Simulation summary

## Mn6MgInC2 in Fm-3m
r²SCAN results
remark: doubtful
bulk modulus B0: 105 GPa

## HfZr3Si4S4 in No. 107
PBEsol results
bulk modulus B0: 141 GPa

## TiTaSi4 (titanium tantalum silicide) in No. 38
r²SCAN results
D(E) averaged from about 0.4 eV below to about 0.4 eV above EF: 0.386 states/eV per atom

## L12 FeCu3
PBEsol results
remark: not the ground state
bulk modulus B0: 164 GPa

## MgCd2Zn2HgO6 in No. 8
SevenNet-l3i5 (machine-learned potential) results
Voigt–Reuss–Hill shear modulus: 24.95 GPa
VRH Young's modulus: 69.20 GPa
highest Γ-point phonon frequency of the simulation cell: 506.3 1/cm
E_mix (ref. MgCd2Zn3O6 and MgCd2Hg3O6, both Cm): 2.422 meV/atom
Poisson's ratio from the Hill-averaged bulk and shear moduli: 0.387
longitudinal wave velocity of the polycrystalline aggregate: 4.616 km/s

## CsCl-type rubidium bromide (110) in No. 221, film thickness 17.3 Å
PBE0@PBE results
electron affinity (EA): 0.88 eV

## 2H-SiC in P63mc, (10-10) surface, 10.7 Å film, hydrogen-capped
PBE results
ionisation energy: 4.95 eV

## BiSbTe3 in No. 12, two-dimensional structure, 1 layer thick
PBE+D3(BJ) results
average distance from each atom to its closest neighbor: 3.024 Å
thickness between the outermost atoms: 7.510 Å
unit cell dimension a: 4.287 Å
b-axis length: 7.436 Å